Simulation summary

With SOGGA, we obtain for MnIrCoSn (space group F4̄3m, no. 216) a formation energy from the elements of -0.2 eV atom⁻¹.

With r2SCAN, we obtain for ZrRuCoMg (space group F4̄3m, no. 216) a formation energy from the elements of -0.2 eV atom⁻¹.

Calculations on Fr₂ZnCdAs₂ (space group P6̄m2, no. 187) with r2SCAN+D4+SOC yield a formation energy from the elements of -0.5 eV atom⁻¹.

Calculations on NiCu₂ (space group P3̄m1, no. 164) with r2SCAN yield a formation energy from the elements of 0.0 eV atom⁻¹.

With HSE06, we obtain for Zn3STe2 (space group Imm2) (remark: doubtful: it includes the strain energy of another functional's geometry) a formation energy from the elements of -0.7 eV atom⁻¹.

Calculations on Hf₂SeS (space group P3̄m1, no. 164) with PBEsol yield a formation energy from the elements of -1.4 eV atom⁻¹.

With PBEsol, we obtain for Hf₈SiC₃ (space group R3̄m, no. 166) a formation energy from the elements of -0.5 eV atom⁻¹.

Calculations on V₃AlN₂ (space group P6₃/mmc, no. 194) with HSE06 yield a formation energy from the elements of -0.9 eV atom⁻¹.